Simulation summary

r2SCAN meta-GGA gives Cu1 Ge2 Sb3 in Cc, monoclinic (under an applied pressure of 1 GPa) a density of states within about 0.4 eV of the Fermi level of 0.124 states/eV per atom.
r2SCAN meta-GGA predicts that Ge1 Nb2 Si2 Ta1 Ti3 in Ima2, orthorhombic has a density of states within about 0.4 eV of the Fermi level of 0.738 states/eV per atom and an energy relative to the Amm2 order of -0.207 meV/atom.
r2SCAN meta-GGA predicts that Ba1 Cd2 in Imma, orthorhombic has a density of states within about 0.4 eV of the Fermi level of 0.758 states/eV per atom, a shear modulus (Hill average) of 6.50 GPa, a Young's modulus (Hill average) of 18.18 GPa, a Poisson's ratio (Hill average) of 0.399, a longitudinal speed of sound in a polycrystal of 2.476 km/s and a transverse speed of sound in a polycrystal of 1.016 km/s.
r2SCAN meta-GGA gives Ge3 Hg1 Pb2 Te6 in C2/m, monoclinic a density of states within about 0.4 eV of the Fermi level of 0.288 states/eV per atom.
HISS gives Mg4 Ni1 Pd2 Rh1 Sb4 in I222, orthorhombic a density of states within about 0.4 eV of the Fermi level of 0.344 states/eV per atom.
r2SCAN+rVV10 gives Mn1 Pt1 S1 Se3 in Pm, monoclinic (↑↑↓ spin order) a density of states within about 0.4 eV of the Fermi level of 0.214 states/eV per atom, a spin polarisation near the Fermi level of 19.31 %, a largest spin moment on one atom of 3.324 μB and an energy relative to the parallel start of 6.080 meV per Mn atom.
optB88-vdW predicts that Mo1 Re1 S2 Te2 in Cm, monoclinic has a density of states within about 0.4 eV of the Fermi level of 0.268 states/eV per atom.
r2SCAN meta-GGA gives Mo5 Ta1 Ti2 in I4/mmm, tetragonal a density of states within about 0.4 eV of the Fermi level of 1.038 states/eV per atom.
r2SCAN meta-GGA gives Se5 Sn3 Te1 Zn3 in C2/m, monoclinic a density of states within about 0.4 eV of the Fermi level of 0.227 states/eV per atom.
r2SCAN meta-GGA gives Ba3TiAl2O9 in P-3m1 a density of states within about 0.4 eV of the Fermi level of 0.711 states/eV per atom.
LDA (VWN) gives Pb5 S5 Sn1 Te1 in P3m1, trigonal a density of states within about 0.4 eV of the Fermi level of 0.091 states/eV per atom.
r2SCAN meta-GGA predicts that B4 Mo1 Nb1 Re1 V1 in Amm2, orthorhombic (+1% biaxial strain parallel to (100), zero out-of-plane strain) has a density of states within about 0.4 eV of the Fermi level of 0.426 states/eV per atom, an energy relative to the unstrained cell of 4.535 meV/atom and a mean in-plane stress, positive in tension of 7.083 GPa.
SCAN gives In1 Nb15 in Pm-3m, cubic a density of states within about 0.4 eV of the Fermi level of 1.066 states/eV per atom.
r2SCAN-L gives Sc4GeSe3 in P2/c (-3% biaxial strain in the (001) plane) a density of states within about 0.4 eV of the Fermi level of 0.431 states/eV per atom.
rMS-RPBEl gives InC4S2F2 in P-1 a density of states within about 0.4 eV of the Fermi level of 0.103 states/eV per atom.
BLYP predicts that B2 Mo1 V1 in Cc, monoclinic has a density of states within about 0.4 eV of the Fermi level of 0.466 states/eV per atom.
SOGGA11 gives Co1 Pt2 W1 in I4/mmm, tetragonal (ferromagnetic configuration) (remark: doubtful: the average over energy may be far from the value at the Fermi level itself, and can even change the other way) a density of states within about 0.4 eV of the Fermi level of 1.081 states/eV per atom.
r2SCAN meta-GGA predicts that Ba3 Ge3 Pb2 Sb1 Sr3 in C2, monoclinic (+1% isotropic strain within the (010) plane) has a density of states within about 0.4 eV of the Fermi level of 0.499 states/eV per atom, an energy relative to the unstrained cell of 1.588 meV/atom and a mean in-plane stress, positive in tension of 0.689 GPa.
r2SCAN meta-GGA gives Ba1 Lu1 O8 P2 in P-3m1, trigonal a density of states within about 0.4 eV of the Fermi level of 0.780 states/eV per atom.
r2SCAN meta-GGA predicts that C3 Fe6 N2 in R-3m, rhombohedral (under an applied pressure of 2 GPa) has a density of states within about 0.4 eV of the Fermi level of 0.792 states/eV per atom.
r2SCAN+SOC gives Bi5 S5 Si1 in C2/m, monoclinic a density of states within about 0.4 eV of the Fermi level of 0.280 states/eV per atom.
OFR2 predicts that Ti3Fe3CN5 in P3m1 has a density of states within about 0.4 eV of the Fermi level of 0.608 states/eV per atom, a spin polarisation near the Fermi level of -45.88 % and a largest spin moment on one atom of 3.388 μB.
r2SCAN meta-GGA gives Ga12 W1 in Im-3, cubic (remark: doubtful) a density of states within about 0.4 eV of the Fermi level of 0.203 states/eV per atom.
HSEsol gives Mn3Co2PtNi2 in Fmm2 (+1.2% biaxial strain in the (001) plane) (remark: doubtful: the run may have ended in a false, metastable or unconverged electronic or spin state) a density of states within about 0.4 eV of the Fermi level of 0.338 states/eV per atom and a largest spin moment on one atom of 3.962 μB.
r2SCAN meta-GGA predicts that Co5 Si6 in Immm, orthorhombic has a density of states within about 0.4 eV of the Fermi level of 0.207 states/eV per atom, a spin polarisation near the Fermi level of 20.29 %, a shear modulus (Hill average) of 87.53 GPa, a Young's modulus (Hill average) of 231.8 GPa, a largest spin moment on one atom of 0.995 μB and a Poisson's ratio (Hill average) of 0.325.
r2SCAN+rVV10 predicts that Mo1 Ru1 Ta6 W4 in Imm2, orthorhombic has a density of states within about 0.4 eV of the Fermi level of 0.540 states/eV per atom.
TASK predicts that C8H6N2O2Te4 in P-1, triclinic (under an applied pressure of 4 GPa) has a density of states within about 0.4 eV of the Fermi level of 0.039 states/eV per atom.
HSE12s gives Pd1 Pt1 Si4 V6 in Pm, monoclinic (uniaxial [010] strain of -3%, laterally clamped) a density of states within about 0.4 eV of the Fermi level of 0.428 states/eV per atom.
mBEEF gives ordered Ge0.25Sn0.75S1.25Te0.75 in P3m1, trigonal (same cell size and shape as ZrSn3S5Te3) a density of states within about 0.4 eV of the Fermi level of 0.295 states/eV per atom.
OFR2 predicts that Au1 F6 Li1 Na1 in P-31c, trigonal (remark: doubtful: the average over energy may be far from the value at the Fermi level itself, and can even change the other way) has a density of states within about 0.4 eV of the Fermi level of 0.610 states/eV per atom.
DFT (PBEsol) gives Al1 Pd6 Sb1 in Amm2, orthorhombic (remark: doubtful: it relaxed to a cell whose proportions differ from the given one's by over 8%) a density of states within about 0.4 eV of the Fermi level of 0.451 states/eV per atom and an energy relative to the P4/mmm order of 2.023 meV/atom.
HSE06+D3(BJ) predicts that Hg1 S2 V1 in Pmc21, orthorhombic (nonmagnetic calculation) has a density of states within about 0.4 eV of the Fermi level of 0.484 states/eV per atom.